Calculated properties

Compound  Symmetry  Functional  Real permittivity ε′ at 633 nm  Imaginary permittivity ε″ at 633 nm
RbRhAs  P4/nmm  r²SCAN+rVV10  5.0  5.0
Zn5Au4Ni  P4/mmm, #123  DFT (r2SCAN)  -11  11
PtZr2Hf  P4/mmm, #123  DFT (r2SCAN)  -9.9  28
InAu9Ag2  P4/mmm, #123  DFT (r2SCAN)  -13  3.5
cubic Laves phase Pt2Na  -  DFT (r2SCAN)  -21  27
SnGa3  Fm-3m, #225  DFT (r2SCAN)  -59  21
Pd2CuAu2  C2/m  DFT (r2SCAN)  -8.2  17
InRh2Sc2  Immm, #71  DFT (r2SCAN)  9.3  16
Ga8PtSc2  P4/mmm, #123  DFT (r2SCAN)  -4.5  28
Y4PS2  C2/m, #12  DFT (r2SCAN)  1.1  8.6
Cu3Au-type Ir3Ti  -  DFT (r2SCAN)  27  35
Ga2InRuBa  P4/mmm, #123  DFT (r2SCAN)  15  16
Nb6InTe8  P-6, #174  DFT (r2SCAN)  13  18
Ni2LaSi2  I4/mmm, #139  DFT (r2SCAN)  3.6  12
Pd3Mg2Sc3  P63/mcm, #193  DFT (r2SCAN)  -9.4  15
Sc4Ni2PdCu  R-3m  DFT (r2SCAN)  -1.5  7.3
TiFeIr2  P4/mmm  DFT (r2SCAN)  15  30
InRuNiSc  F-43m, #216  DFT (r2SCAN)  1.7  15
In2La5Si  Pbam, #55  DFT (r2SCAN)  -1.4  21
Y3GeTe2  C2/c, #15  r²SCAN+rVV10  7.5  7.6
LaCu2AlGe  P4/nmm  DFT (r2SCAN)  0.57  15
LaMg2AuSn  I4mm  DFT (r2SCAN)  -7.4  19
Ga6CuRhBa2  R-3m, #166  DFT (r2SCAN)  2.9  25
Rh2RuCr  I4/mmm, #139  DFT (r2SCAN)  -21  44
Ga3PdBa  I4mm, #107  DFT (r2SCAN)  -13  14
In2Ta3TiC2  P3m1, #156  DFT (r2SCAN)  4.9  17
Ta4Ge2C  Pbam  DFT (r2SCAN)  6.0  21
CaLa2Rh4Sn3  P-4m2  DFT (r2SCAN)  6.7  19
Y4SbPTe2  P2/m, #10  r²SCAN+rVV10  6.1  5.3
Ti3MoN4  Pm-3m  DFT (r2SCAN)  -14  6.1
AlInTi4C2  P-6m2, #187  DFT (r2SCAN)  8.0  20
Zn2Rh5NbY2  P4/mbm, #127  DFT (r2SCAN)  -1.7  20